Computed values

compound  case  theory  result
second transition state in the aqueous oxidation of the Si-Si bond of SiH(OSiH3)(SiH3)-SiH3 (a cluster model of silicon's native oxide) by H2O2 with NH3  3 further explicit waters, etchant at 1 mol/L, its parts already together, multistep oxidation; at this point: Si-O forms, Si-Si breaks, O-O breaks and H transfer  ωB97M-V/SMD//B3LYP-D4  Si-Si Wiberg bond order (bond to the leaving group) 0.68; intrinsic atomic orbital charge on the central Si 0.88 e; intrinsic atomic orbital charge on the leaving Si 0.26 e
second transition state in the aqueous cleavage of the Si-Si bond of SiH(SiH3)F-SiH3 (a cluster model of silicon) by water (helped by H3PO4)  3 further explicit waters, etchant at 1 mol/L, associative path; at this point: Si-Si breaks  ωB97M-V/SMD//B3LYP-D4  Si-Si Wiberg bond order (bond to the leaving group) 0.14; intrinsic atomic orbital charge on the central Si 1.22 e; intrinsic atomic orbital charge on the leaving Si -0.27 e
the second transition state in the aqueous oxidation of the Si-Si bond of SiH2F-SiH3 (a cluster model of silicon) by H2O2 with F⁻  3 further explicit waters, etchant at 1 mol/L, its parts already together, multistep oxidation; at this point: Si-O forms, Si-Si breaks, O-O breaks and 2 H transfers  ωB97M-V/SMD//B3LYP-D4  Si-Si Wiberg bond order (bond to the leaving group) 0.70; intrinsic atomic orbital charge on the central Si 1.08 e; intrinsic atomic orbital charge on the leaving Si 0.27 e
SiF₃-SiH₂CH₃ (solvent: water)  initial state, bond at the dash not yet attacked  ωB97M-V/SMD//B3LYP-D4  Si-Si Wiberg bond order (bond to the leaving group) 0.92; intrinsic atomic orbital charge on the central Si 1.68 e; intrinsic atomic orbital charge on the leaving Si 0.59 e; HOMO energy -10.921 eV; LUMO energy (may be a diffuse state) 0.886 eV
second transition state in the aqueous oxidation of the Si-Si bond of SiF₃-SiH₂F (a cluster model of silicon) by H₂O₂  3 further explicit waters, etchant at 1 mol/L, multistep oxidation; at this point: H transfer  ωB97M-V/SMD//B3LYP-D4  Si-Si Wiberg bond order (bond to the leaving group) 0.87; intrinsic atomic orbital charge on the central Si 1.59 e; intrinsic atomic orbital charge on the leaving Si 0.88 e
first transition state in the aqueous cleavage of the Si-Si bond of SiH-Si at a corner of a ten-atom cage cut from silicon and capped with H, as on a (111) face (a cluster model of silicon) by NH2O⁻  3 further explicit waters, etchant at 1 mol/L, associative path; at this point: Si-O forms  ωB97M-V/SMD//B3LYP-D4  Si-Si Wiberg bond order (bond to the leaving group) 0.98; intrinsic atomic orbital charge on the central Si 0.14 e; intrinsic atomic orbital charge on the leaving Si 0.23 e; Si-O Wiberg bond order (forming bond) 0.11
third intermediate in the aqueous cleavage of the Si-Si bond of SiF2-Si on an edge of a ten-atom cage cut from silicon and capped with H, as on a (100) face (a cluster model of silicon) by NH2O⁻  3 further explicit waters, etchant at 1 mol/L, associative path; at this point: adduct  ωB97M-V/SMD//B3LYP-D4  Si-Si Wiberg bond order (bond to the leaving group) 0.71; intrinsic atomic orbital charge on the central Si 1.38 e; intrinsic atomic orbital charge on the leaving Si -0.10 e